An O atom (bonded to 3 In; 3.60 Å from the defect) at interstitial H (charge -1; as a hydroxyl; nearest metals Ga at 2.4 Å, In at 2.7 Å, Ga at 2.7 Å, In at 2.9 Å and Ga at 3.2 Å) in amorphous InGaZnO4 cooled from the melt at 3 K/ps was studied in r2SCAN meta-GGA (remark: such values missed their lab check; a learned potential made the glass; it may ionize in a larger cell; metals trap two of the electrons, and in HSE06 such forms are almost never as stable as charge +1), where its quadrupole coupling C_Q of ¹⁷O equals 5.23 MHz and its field-gradient asymmetry η equals 0.58.